gaseous Cu(NEtMe), name: (ethylmethylamido)copper by B2GP-PLYP-D3(BJ)//ωB97X-D3(BJ) (remark: not checked against measurements) → first vertical ionization energy 6.98 eV, adiabatic ionization energy 6.70 eV, vertical electron affinity 0.71 eV, adiabatic EA 0.78 eV, negative-ion vertical detachment energy 0.90 eV